MnY3O6 (#1) by r2SCAN+U -> atomic volume 13.4 Å³ per atom
CrTi2Ge (#216) by r²SCAN -> K_0 119 GPa
AgZn2InSe3S (P1), light: sun, lifetime: 1, gap: HSE06, bands: semilocal by a photovoltaic cell's simulation (drift-diffusion, with HSE06's gap and AMSET on r2SCAN's bands) -> solar cell efficiency 18.3 %, V_oc under sunlight 0.87 V, short-circuit responsivity under the solar spectrum 265 mA/W, fill factor (FF) under sunlight 79 %
Co3B (tricobalt boride) (#82) by r2SCAN with spin-orbit coupling in second variation -> orbital moment m_L of the most magnetic atom calculated with r²SCAN 0.057 μB
GeSeS (#2) by r2SCAN+rVV10 -> atomic volume 28.4 Å³ per atom
In3C2 (P2/m) by r²SCAN -> magnetization M 0.00 μ_B/atom
Ga3NiO3 (#12) by r²SCAN -> magnetization M 0.00 μ_B/atom
OsCr2CsO6 (#149) by r2SCAN+U (remark: the magnetic order is undecided) -> magnetization M 0.30 μ_B/atom
Re3Ti5Sr6Ba2O24 (#12) by r2SCAN+U -> formation enthalpy -3.03 eV/atom
forsterite (Mg2SiO4) (Pnma) by GW (G₀W₀@r2SCAN) -> theoretical energy gap 8.40 eV [experiment: band gap = 8.8 eV (forsterite, 298 K, approximate value)]
GaSrLi3Se4 (#29) by r²SCAN -> magnetization M 0.00 μ_B/atom
Cd4MgPb2BaO8 (#139) by r²SCAN -> magnetization M 0.00 μ_B/atom